First-principles data

[HISS] O vacancy near the interface of nitrided SiO2 on Si0.75Ge0.25(110) strained to Si, site in the amorphous SiO2 film, 3.4 Å off interface 1, CN = 2 (Si) (remark: one site in one model; one charge is only metastable; the same calculation in HSE06 missed its lab check): energy of the +2/+1 transition level relative to the valence-band edge of Si0.75Ge0.25 = -0.06 eV, energy of the +2/0 transition level relative to the valence-band edge of Si0.75Ge0.25 = -0.81 eV, energy of the +1/0 transition level relative to the valence-band edge of Si0.75Ge0.25 = -1.56 eV